Calculated properties

- amorphous HfO2–WO3–BaO (50 mol% HfO2, 27 mol% WO3, 23 mol% BaO): r2SCAN+rVV10 (remark: a learned potential made the glass) ρ 7.366 g cm⁻³, modulus of elasticity 64.1 GPa, mean number of nearest neighbours around a cation 6.29, average bond length 2.248 angstrom, energy of formation from the elements -3.20 eV/atom
- amorphous Y2O3–HfO2 (81.8 mol% Y2O3, 18.2 mol% HfO2): r2SCAN+rVV10 (remark: a learned potential made the glass) ρ 5.531 g cm⁻³, modulus of elasticity 118 GPa, mean number of nearest neighbours around a cation 6.07, average bond length 2.261 angstrom, energy of formation from the elements -3.82 eV/atom